First-principles data

Pd$_{5}$PtGeSi$_{2}$ [No. 38] | DFT-PBEsol | bulk modulus: 197 GPa
Sb$_{2}$H$_{8}$IBr [No. 99] | LAK (remark: doubtful: it includes the strain energy of another functional's geometry) | formation energy: 0.0 eV per atom
La$_{2}$AsSe [No. 123], V$_{\mathrm{La}}$[0] defect (next to 2 As and 4 Se), periodic cell with 32 atoms | DFT-r2SCAN | mean outward shift of the defect site's first shell of neighbours: 0.051 Å | largest shift of a host atom: 0.094 Å
MgSc2Zn [P4mm], (110) surface, 8.9 Å film | PET-OMAD-S (machine-learned potential) | surface energy: 1.1 J/m²